Task: estimate the HSE06 result for orthorhombic Ni₄PtFeMn₂ (Cmmm, No. 65).
Answer: atomic volume 12.7 Å3/atom

Q: What does HSE06 give for Mg substituting for Ca in Ca2PdCuP2 (P-6m2) (1 in 18) (remark: doubtful)?
A: The energy of substitution is 1.25 eV.

Task: estimate the r2SCAN result for orthorhombic In₂IrLa(010) surface (Cmcm, No. 63) (5.1 Å slab).
Answer: electron work function 2.94 eV

Q: What does PBEsol give for tetragonal AlZnZr₂(100) surface (I4/mmm, No. 139) (10.7 Å slab)?
A: The DOS within ~0.2 eV of EF is 0.982 states/eV per atom.

Q: What does vdW-DF2 give for tetragonal MoNb₂Si₂ (P4/mbm, No. 127)?
A: The calculated band gap is 0.00 eV.

Q: What does LAK give for YVO4 (C2/c)?
A: The calculated largest energy gap near the Fermi level is 3.285 eV and the calculated E_LUMO − E_HOMO is 3.285 eV.
Experiment gives YVO4 (I41/amd) an optical gap of 4.0 eV (approximate absorption edge).

Task: estimate the r2SCAN result for the (11-20) surface of NaFeO6I (P312) (5.0 Å film).
Answer: net magnetic moment μ 0.44 μ_B/atom

Q: What does r2SCAN give for tetragonal Pd₂SrGeP (I4mm, No. 107)?
A: The DOS within ~0.4 eV of EF is 0.452 states/eV per atom.

Q: What does rVV10 give for substitutional N on the S site (N_{S}) (site 1 of 4) in hexagonal Mo₂WZrS₈ (P6̄m2, No. 187) (1 out of 24) (remark: doubtful: the cells may differ in a second way, such as a distortion that only some of them made, so their differences needn't come from the stated change)?
A: The DOS within ~0.4 eV of EF is 0.164 states/eV per atom.

Q: What does r2SCAN give for monoclinic Sr₆S₅Se (C2/m, No. 12)?
A: The hole effective mass mh* harmonically averaged over directions is 0.552 mₑ.

Task: estimate the HISS result for monoclinic In₃ScS₆(010) surface (P2₁/m, No. 11) (3.8 Å slab).
Answer: calculated lowest direct bandgap 3.110 eV

Q: What does r2SCAN give for neutral Ir on the Mn site (Ir_{Mn}) in cubic IrRuMnNb (F4̄3m, No. 216) (32 atoms per supercell, pure elements as reference)?
A: The defect formation enthalpy ΔHf is 2.03 eV.